Calculated properties

[rev-vdW-DF2//r2SCAN+rVV10] bare Ru(0001), reaction [C2H5O]* + HfI4 → I* + [C2H5O]HfI3 at a full inhibitor layer of ethanol (bound by EtOH → C2H5O* + ½ H2; 5.7 per nm²), 1.57 nm² cell (remark: not checked against measurements; a lower path may exist; from a constrained structure, not a true saddle; the top may be a constrained point on the way into the layer): TS energy relative to separated reactants = 0.66 eV
[r2SCAN] O_i defect in amorphous In-Ga-Zn oxide, cation ratio In:Ga:Zn = 2:3:1, at a site where it rests at charge 0 as a peroxide ion, with O bonded to Ga at 1.94 Å, In at 2.25 Å, Ga at 2.29 Å, and O bonded to In at 2.21 Å, In at 2.35 Å, Fermi level at the conduction band minimum, against ½O2 (remark: a learned potential made the glass; not checked against measurements, and a related check on crystals missed; a single hole may be bound too weakly; one site in one model; a lower form of another sort isn't counted): defect formation energy E^f[X^q] for q = -1 = 0.39 eV
[r2SCAN] amorphous ternary oxide containing indium and zinc in a mole ratio of 1 to 3, O atom (bonded to 4 Zn; 3.34 Å from the defect) (the higher in shift of 2 such) at an O vacancy (charge 0; the missing O was bonded to 1 In and 3 Zn; nearest metals Zn at 1.7 Å, Zn at 1.8 Å, In at 2.0 Å, Zn at 2.4 Å and In at 3.3 Å) (remark: not checked against measurements; a learned potential made the glass; with the core hole its sign may differ): initial-state chemical shift of the O 1s binding energy from its mean in the defect-free film = -0.07 eV, initial-state contribution to the O 1s binding energy shift, referenced to the same atom with no defect present = -0.07 eV
[r2SCAN + T-matrix and Boltzmann transport] 4H-silicon carbide, Zn interstitial defect (Zn_i), 4H polytype, +2 charge state, free-carrier scattering neglected, directionally averaged (remark: this method missed its lab check on dopants that give free carriers; the defect's scattering is probably a little low): critical defect density n_c for a 10% loss of lattice thermal conductivity (LTC) at 300 K = 2.5e+18 cm^-3, critical defect density n_c for a 50% loss of lattice thermal conductivity (LTC) at 300 K = 5.3e+19 cm^-3
[rev-vdW-DF2] substitutional Ge at a site 3.0 Å below the Mo(100) surface: Ge z-coordinate relative to the top atoms of the clean slab (positive towards vacuum) = -3.08 Å, Ge displacement from the ideal lattice site = 0.05 Å, shortest d(Ge–Mo) = 2.71 Å, net charge on germanium (Bader partitioning) = -0.40 e, maximal displacement magnitude among host atoms = 0.17 Å
[HSE06//r2SCAN+rVV10] rearranged model of NH2- and NH-bearing amorphous Si3N4 with HF adsorbed at an areal density of 1.7 nm⁻², removal of one surface atom as NH3(g), 1.16 nm² supercell (remark: not checked against measurements; a rebuilt layer, which a real surface needn't reach; an upper bound; one patch of a glass that a learned potential made): lowest removal energy found among the sites, with any ligands supplied by the surface = 1.54 eV
[PBEsol ΔSCF on r2SCAN+rVV10 geometries] TiN(111), with a full layer of O in the places of the next N, and H on one O in three, N atom (in a molecule with no bond to the surface; bonded to H and 3 C; donating an H bond to O) of intact adsorbed NMe3, coverage 1.08 per nm² (remark: not checked against measurements; an idealized termination; the hole is probably overscreened in this small cell; a charge-transfer final state, so the main line may lie higher): core-level N 1s binding-energy shift (relative to N bonded to 3 C in gaseous NMe3, after adding the adsorbate-free surface's work function) = 1.32 eV
[transition-state theory on r2SCAN+rVV10] dried amorphous SiO2, with strained, exposed Si and 1.4 free OH per nm², reaction SiH3Me → SiCH5* + H* (SiH3Me = methylsilane), 1.45 nm² cell, gas at 10 Pa (remark: this method missed its lab check on sticking probabilities; one patch of a glass that a learned potential made; the slab has a lower form; with estimated vibrations): log10 A (s⁻¹), reaction from the adsorbed state, 250 °C = 11.2, log10[k(250 °C)/s⁻¹] for the adsorbed precursor state reacting = 7.6
[r2SCAN + harmonic transition-state theory] regular O atom near the interface of amorphous Al2O3 on ZnO(11-20), 0.5 Å into the amorphous Al2O3 from interface 1, total charge +1, reaction: O-H → H on another O, sought towards the channel's middle (remark: one path at one site in one model; only H's modes are counted; no tunnelling; not checked against measurements): H/D KIE for the forward step at 125 °C = 4.1, H/D KIE for the forward step at 400 °C = 2.5
[B2GP-PLYP-D3(BJ)//ωB97X-D3(BJ)] dissociative ionization of gas-phase CHCl2I by electron impact to give CHClI⁺ + Cl + 2e⁻ (remark: this method's mean absolute error is over its lab check's limit): thermodynamic energy threshold E_thr at 0 K = 11.00 eV
[LAK on r2SCAN geometries] amorphous In-Ga oxide (In:Ga = 1:5), In atom (with a share of the trapped electrons; neighbours O at 2.09, 2.12 and 2.19 Å; nearest metal Ga at 2.48 Å; 2.64 Å from the defect) at interstitial H (charge -1; as a hydroxyl; nearest metals Ga at 2.3 Å, Ga at 2.4 Å, In at 2.6 Å, Ga at 2.8 Å and Ga at 3.0 Å) (remark: such values missed their lab check, which had only other elements; a learned potential made the glass; metals trap two of the electrons, and in HSE06 such forms are almost never as stable as charge +1): quadrupole coupling constant C_Q of ¹¹⁵In = -407 MHz, EFG asymmetry parameter η = 0.82
[B2GP-PLYP-D3(BJ)//ωB97X-D3(BJ)] dissociation of gaseous Al(SiH3)2 into Al(SiH3) and SiH3 (remark: not checked against measurements): BDE at 0 K = 1.68 eV
[PBE0-D3(BJ)//ωB97X-D3(BJ)] gas-phase dissociative ionization e⁻ + RhMe → Rh⁺ + CH3 + 2 e⁻ (remark: not checked against measurements; a ground state's spin is unsure; an atom's spin-orbit lowering may be too small): thermodynamic energy threshold E_thr at 0 K = 9.86 eV
[ωB97X-D3(BJ)] the transition state of the gas-phase reaction HN(CH3)2 + Si(OCH3)(OSiH3)3 → CH3OH + Si(OSiH3)3(N(CH3)2), singlet path, step 1 of 2; second reactant: a molecular model of a methoxy group; surface modeled: silica: imaginary frequency magnitude = 125 cm⁻¹, sum of Hirshfeld atomic charges Σq over the fragment from reactant 1 = 0.46 e
[r2SCAN+rVV10] HfO2, polar orthorhombic phase (Pca21), film orientation (101), biaxial strain ε = 0%: volume per cation site = 33.10 Å3, average anion off-centring along the polar direction, relative to the fluorite sites = 0.287 Å, σ_∥ (mean in-plane stress, tensile positive) = 0.0 GPa
[r2SCAN+rVV10] TiO2 (anatase, 8 f.u.) with 2 of the Ti sites occupied by Al and 1 of the O sites vacant, lowest arrangement found, (001) film at +2% biaxial strain, space group P-1, the ideal anatase cell's axes a ≤ b (remark: not checked against measurements): lattice parameter a = 3.472 Å, unit-cell edge length b = 3.695 Å, lattice constant c = 10.172 Å, V/Z = 31.94 Å3, max. cell-angle deviation from 90° = 11.4 deg